First-principles data

Si: the Si(001) surface with 2 N, 1 O and 1 H added, and 1 Si removed, structure 83b3d5 / DFT-r2SCAN / E_rel (start = 0) -0.09 eV